1. β1-Cu3Al in Fm-3m, Cd substituting for Al, 12.5% Cd: HISS density of states within about 0.4 eV of the Fermi level 0.209 states/eV per atom
2. YSeO3F in P21/m: r²SCAN lattice constant a 4.387 Å, lattice constant b 7.012 Å, lattice constant c 6.562 Å, β of the conventional cell 95.67 °
3. Co$_3$Mn$_4$Ni in P4/mmm, (110) slab, 4.0-Å-thick slab: PBEsol+DMFT largest lasting moment of a d shell in the paramagnet 3.911 μB, largest instantaneous moment of a d shell 3.994 μB
4. LaAuO3 in P21/m, (100) surface, 15.3 Å film: r²SCAN calculated band gap 2.00 eV
5. AlCr$_4$V in F-43m, Mn$_\text{Cr}$, 1 out of 16: r²SCAN density of states within about 0.4 eV of the Fermi level 0.541 states/eV per atom
6. As$_4$HgIn$_4$Se in R3m: PBEsol calculated gap between filled and empty levels 0.000 eV
7. Mn2FeGa in Fm-3m, neutral Ga vacancy, 32-atom cell: PBEsol+DMFT largest lasting moment of a d shell in the paramagnet 2.622 μB, largest instantaneous moment of a d shell 3.082 μB
8. ordered Rb$_{0.5}$K$_{0.5}$MgH$_3$ in P4/mmm: WC calculated widest gap near the Fermi level 2.242 eV, calculated gap between filled and empty levels 2.242 eV